DFT results

| formula | symmetry | experimental value | functional | result |
|---|---|---|---|---|
| Sc<sub>2</sub>VB<sub>4</sub>N | No. 166 | - | r2SCAN | density 4.36 g/cc; decomposition energy ΔE<sub>d</sub> (compound minus competing phases) 60 meV/atom; cohesion energy 6.43 eV/atom; N(E<sub>F</sub>) 0.22 per eV per atom |
| TaO2 | Pca21 | TaO2 (tetragonal, P42/mnm): density 10 g/cm³ (298 K) | r2SCAN | density 11.25 g/cc; decomposition energy ΔE<sub>d</sub> (compound minus competing phases) 196 meV/atom; cohesion energy 7.24 eV/atom; N(E<sub>F</sub>) 0.30 per eV per atom |
| MnTaO<sub>4</sub> | No. 65 | - | r2SCAN | density 7.33 g/cc; decomposition energy ΔE<sub>d</sub> (compound minus competing phases) 6 meV/atom; cohesion energy 6.40 eV/atom |
| Mg<sub>6</sub>P<sub>3</sub>N | No. 206 | - | r2SCAN | density 2.21 g/cc; decomposition energy ΔE<sub>d</sub> (compound minus competing phases) 119 meV/atom; cohesion energy 3.26 eV/atom |
| ordered CdTe<sub>0.25</sub>S<sub>0.75</sub> | No. 115 | - | r2SCAN | density 5.07 g/cc; cohesion energy 2.64 eV/atom |
| Sc<sub>3</sub>Ni<sub>2</sub>In<sub>3</sub> | No. 189 | - | r2SCAN | density 6.54 g/cc; cohesion energy 4.10 eV/atom; N(E<sub>F</sub>) 0.55 per eV per atom |
| Lu<sub>2</sub>Sc<sub>3</sub>Ge<sub>3</sub> | No. 193 | - | PBEsol | density 7.01 g/cc; decomposition energy ΔE<sub>d</sub> (compound minus competing phases) 47 meV/atom; N(E<sub>F</sub>) 0.52 per eV per atom |
| MnZnP<sub>7</sub> | No. 1 | - | r2SCAN | density 3.97 g/cc; decomposition energy ΔE<sub>d</sub> (compound minus competing phases) 98 meV/atom; cohesion energy 3.36 eV/atom |
| ordered Hf<sub>0.25</sub>Ti<sub>0.75</sub>O<sub>2</sub> | No. 115 | - | r2SCAN+U | density 5.15 g/cc; decomposition energy ΔE<sub>d</sub> (compound minus competing phases) 26 meV/atom |
| InSbS<sub>4</sub> | No. 82 | - | r2SCAN+rVV10 | density 3.70 g/cc; decomposition energy ΔE<sub>d</sub> (compound minus competing phases) 139 meV/atom; cohesion energy 3.26 eV/atom |
| CuInS<sub>2</sub> | No. 10 | CuInS2 (chalcopyrite, I-42d): density 4.75 g/cm³ | r2SCAN | density 4.57 g/cc; cohesion energy 3.64 eV/atom |
| TmGeO | No. 166 | - | r2SCAN | density 8.44 g/cc; decomposition energy ΔE<sub>d</sub> (compound minus competing phases) -18 meV/atom |